Computed values

At the r2SCAN level, a-SiO2 covered by Nb3Ba (remark: a learned potential made the glass) shows an effective work function (EWF) of 2.950 eV, a work function of the separated electrode of 2.250 eV and an unrelaxed work of separation of 2.575 J/m^2.